Calculated properties

MACE-MPA-0 (machine-learned potential) gives TlMgH3 (Pm-3m, No. 221) an average volume per atom of 13.0 Å3/atom.
DFT-PBE predicts that Sc2GaN3 (Immm) has an average volume per atom of 11.0 Å3/atom.
PET-OMat-S (machine-learned potential) gives Zn4S2TeSe (P-4m2, No. 115) (2 + 2 superlattice) an average volume per atom of 23.2 Å3/atom.
DFT-PBEsol gives CrMnN2F2 (Cmmm, No. 65) (1 + 1 superlattice) an average volume per atom of 11.1 Å3/atom.